* CaCu2Al (space group R3m), (11-20) surface, 4.2 Å film: HSE06 hybrid DFT work function 3.57 eV
* monoclinic Ge₇S₃Se₄ (space group Cm, No. 8), neutral selenium monovacancy (site 3 of 4), 42-atom supercell, elemental reference states: DFT-LDA (remark: doubtful: it includes the strain energy of another functional's geometry) formation energy 2.71 eV
* (0 0 1) gamma-MnO₂ surface (space group C2/m, No. 12), 6.0 Å thick layer: r²SCAN+rVV10 (remark: not the ground state) surface energy 1.18 J/m²
* Sc4SbTe3 (space group I4/mmm), neutral Te vacancy (site 1 of 2), 32-atom cell: DFT-LDA density of states within about 0.4 eV of the Fermi level 0.702 states/eV per atom
* Cs2La2SSe3 (space group P3m1), As substituting for Se (site 2 of 3), 16.7% As: r2SCAN meta-GGA net spin moment of the cell 1 μB
* Sc3Ni8In (space group P3m1), neutral Sc vacancy (next to 12 Ni and 4 Sc), 36-atom cell, from the pure elements: DFT (PBEsol) formation energy 2.76 eV
* hexagonal Zr₁₂C₆As₂PSe₃ (space group P6̄2m, No. 189): r2SCAN meta-GGA density 6.690 g/cm³, mean distance to the nearest neighbour 2.451 Å, lattice constant a 6.027 Å, lattice constant c 12.50 Å, mean distance from P to its 6 nearest neighbours 2.705 Å, mean distance from As to its 6 nearest neighbours 2.732 Å
* (112̄0) rhombohedral ZnMoF₆ surface (space group R3̄, No. 148), 10.4 Å thick layer: HSE12s electron affinity 5.90 eV
* D019 MoIr₃: EV93 density of states within about 0.4 eV of the Fermi level 0.646 states/eV per atom
* Zr3Ti2Ir3 (space group P63/mcm), Fe substituting for Ir, 16.7% Fe: r²SCAN+SOC density of states within about 0.4 eV of the Fermi level 0.928 states/eV per atom
* orthorhombic BaBF₅ (space group Pmn2₁, No. 31), boron-site aluminum, 1/4 substitution: DFT (PBEsol) theoretical widest gap near the Fermi level 7.294 eV, theoretical gap between filled and empty levels 7.294 eV
* ZrTa2AlC4 (space group P1): r2SCAN meta-GGA formation energy -0.57 eV per atom
* cubic Sr₂TiRuO₆ (space group Fm3̄m, No. 225): r²SCAN+D3(BJ)-ATM density of states within about 0.4 eV of the Fermi level 0.204 states/eV per atom, spin polarisation near the Fermi level -96.73 %, largest spin moment on one atom 1.246 μB
* Ag3NO3Se (space group R3c), Ge substituting for Se, 1 in 4: DD-r²SCANH theoretical gap between filled and empty levels 1.143 eV, net spin moment of the cell 2 μB, largest spin moment on one atom 0.715 μB
* Zr4Ti2BSb2 (space group Amm2): r2SCAN meta-GGA density 6.819 g/cm³, mean distance to the nearest neighbour 2.683 Å, lattice constant a 3.760 Å, lattice constant b 12.67 Å, lattice constant c 7.307 Å, mean distance from Ti to its 2 nearest neighbours 2.451 Å
* tetragonal MgPt₄Pd₄ (space group I4/mmm, No. 139): HSE06 hybrid DFT volume 15.0 Å³ per atom
* rhombohedral Mn₂Fe₄Ni (space group R3̄m, No. 166): r2SCAN meta-GGA bulk modulus 300 GPa
* Au3Cu (space group Pm-3m): r²SCAN+D3(BJ)-ATM density of states within about 0.4 eV of the Fermi level 0.279 states/eV per atom
* orthorhombic PbSnTe₂ (space group Amm2, No. 38), 2D sheet, 1-layer: rev-vdW-DF2 (remark: doubtful) electron affinity 3.41 eV
* La4InTe3 (space group I4/mmm), (100) surface, 16.0 Å film: MACE-MPA-0 (machine-learned potential) surface energy 0.46 J/m²
* cubic double perovskite Sr₂AlTaO₆, tantalum-site gold, 1/4 substitution: AK13 theoretical widest gap near the Fermi level 2.189 eV, theoretical gap between filled and empty levels 2.189 eV
* (112̄0) trigonal RbGeVCl₆ surface (space group P312, No. 149), 9.8 Å thick layer: HSE06 hybrid DFT electron affinity 5.04 eV
* orthorhombic NiSbAs (space group Pmn2₁, No. 31): HSE03+SOC density of states within about 0.2 eV of the Fermi level 0.340 states/eV per atom
* orthorhombic Lu₃TaO₇ (space group C222₁, No. 20), lutetium-site lanthanum (7-fold site), 1/12 substitution: r2SCAN meta-GGA substitution energy 0.50 eV